First-principles data

Al$_3$Cu$_2$Co (space group P4/mmm, no. 123) | EAM (force field) (remark: doubtful: it relaxed to a cell whose proportions differ from the given one's by over 8%) | minimum optical phonon frequency ω$_{min}$ at the Γ point (imaginary modes negative): 104.2 cm⁻¹
wurtzite InAs (space group P63mc) | GFN1-xTB (tight binding) | minimum optical phonon frequency ω$_{min}$ at the Γ point (imaginary modes negative): 15.29 cm⁻¹
Al$_2$AsSb (space group P3m1, no. 156), ε_[1-100] = +2%, uniaxial | r2SCAN | minimum optical phonon frequency ω$_{min}$ at the Γ point (imaginary modes negative): 45.35 cm⁻¹
AlB2-type MoB$_2$, -3% (0001) biaxial strain | PET-OMAD-S (machine-learned potential) | minimum optical phonon frequency ω$_{min}$ at the Γ point (imaginary modes negative): 348.8 cm⁻¹
half-Heusler BiNiSc (space group F-43m, no. 216), biaxially strained by -2.4% in the (001) plane, cell otherwise fixed | PBE | minimum optical phonon frequency ω$_{min}$ at the Γ point (imaginary modes negative): 180.8 cm⁻¹
Al2CTe (space group R3m) | SevenNet-l3i5 (machine-learned potential) | minimum optical phonon frequency ω$_{min}$ at the Γ point (imaginary modes negative): 97.31 cm⁻¹
AlGaSb$_2$ (space group P3m1, no. 156) | LDA | minimum optical phonon frequency ω$_{min}$ at the Γ point (imaginary modes negative): 42.54 cm⁻¹
rock-salt LaAs (space group Fm-3m), -2.4% biaxial strain in the (001) plane | CHGNet 0.3.0 (machine-learned potential) | minimum optical phonon frequency ω$_{min}$ at the Γ point (imaginary modes negative): 67.72 cm⁻¹
Na$_3$LiO$_2$ (space group R-3m, no. 166) | PBEsol | minimum optical phonon frequency ω$_{min}$ at the Γ point (imaginary modes negative): -82.29 cm⁻¹
InLiBr$_2$ (space group P4/mmm, no. 123) | PET-OMAD-S (machine-learned potential) | minimum optical phonon frequency ω$_{min}$ at the Γ point (imaginary modes negative): -152.4 cm⁻¹
GaIn$_3$Sb$_4$ (space group Pm, no. 6) | MACE-MPA-0+D3(BJ) (machine-learned potential) | minimum optical phonon frequency ω$_{min}$ at the Γ point (imaginary modes negative): 32.16 cm⁻¹
ZnCdAsI (space group R3m, no. 160) | PBE+D3(BJ) | minimum optical phonon frequency ω$_{min}$ at the Γ point (imaginary modes negative): 36.02 cm⁻¹
Sn$_2$GeSi (space group Pmm2, no. 25), -2% (001) biaxial strain | PET-OMat-S (machine-learned potential) | minimum optical phonon frequency ω$_{min}$ at the Γ point (imaginary modes negative): 53.07 cm⁻¹
Ba2SrZr3O9 (space group Pmm2) | rigid-ion Morse (force field) (remark: doubtful) | minimum optical phonon frequency ω$_{min}$ at the Γ point (imaginary modes negative): 69.77 cm⁻¹
ZnPb$_4$S$_4$Se (space group Cm, no. 8) | PET-OMat-S (machine-learned potential) | minimum optical phonon frequency ω$_{min}$ at the Γ point (imaginary modes negative): 31.59 cm⁻¹
ScHO$_2$ (space group Cmc2$_1$, no. 36), at a pressure of 6 GPa | rev-vdW-DF2 | minimum optical phonon frequency ω$_{min}$ at the Γ point (imaginary modes negative): 170.8 cm⁻¹
wurtzite ZnTe (space group P6$_3$mc, no. 186) | MACE-MPA-0+D3(BJ) (machine-learned potential) | minimum optical phonon frequency ω$_{min}$ at the Γ point (imaginary modes negative): 36.70 cm⁻¹
B6NP3Sb2 (space group P3m1) | MACE-MPA-0 (machine-learned potential) | minimum optical phonon frequency ω$_{min}$ at the Γ point (imaginary modes negative): -162.9 cm⁻¹
TiSiC$_2$ (space group P6$_3$mc, no. 186), in the unit cell of HfSiC$_2$ | PBE | minimum optical phonon frequency ω$_{min}$ at the Γ point (imaginary modes negative): 97.34 cm⁻¹ | average high-frequency dielectric constant: 12.93 | long-wavelength refractive index n$_∞$ averaged over polarisation directions: 3.596
SnZnPAs (space group Pmm2, no. 25), uniaxial ε_[010] = +1%, ε$_⊥$ = 0 | PBE | minimum optical phonon frequency ω$_{min}$ at the Γ point (imaginary modes negative): 66.75 cm⁻¹
ScPb2SbO6 (space group Fm-3m) | PBE | minimum optical phonon frequency ω$_{min}$ at the Γ point (imaginary modes negative): -137.9 cm⁻¹
Ti$_2$SrPbO$_6$ (space group I-42m, no. 121) | MACE-MPA-0 (machine-learned potential) | minimum optical phonon frequency ω$_{min}$ at the Γ point (imaginary modes negative): -154.2 cm⁻¹
In$_4$AsN$_3$ (space group P-43m, no. 215), uniaxial ε_[111] = +2.25%, ε$_⊥$ = 0 | GFN1-xTB (tight binding) | minimum optical phonon frequency ω$_{min}$ at the Γ point (imaginary modes negative): 50.70 cm⁻¹
SnBaPCl (space group R3m, no. 160) | PBEsol | minimum optical phonon frequency ω$_{min}$ at the Γ point (imaginary modes negative): 70.97 cm⁻¹